Calculations on magnesium replacing gallium paired with lithium replacing gallium in GaN (gallium(III) nitride) (charge -1, spin 1, about Cs symmetry, nucleus: Ga with 4 N at 1.95 Å, 5.99 Å from the atom with the most spin) with r2SCAN on HSE06 geometries (remark: the isotropic part lacks core polarization; in a test radical the isotropic part was over 25% off the all-electron value) yield an isotropic ⁶⁹Ga hyperfine coupling a of -7.82 MHz and an axial ⁶⁹Ga hyperfine coupling b (A∥ = a + 2b) of 0.29 MHz.